According to r2SCAN+rVV10, Sc6Bi5Te [C2/m] has a CIELAB lightness L* of 73, a colour parameter a* of 1, a b* (CIELAB color) of -1 and a colour coordinate C* (CIELAB) of 1. At the DFT-r2SCAN level, Sc2RhPtIn4 [Amm2] shows a volume-normalized absorption cross section of a small nanosphere in water (400–700 nm) of 15 μm²/μm³ and a volume-normalized absorption cross section of a small nanosphere in water (700–1350 nm) of 5.5 μm²/μm³.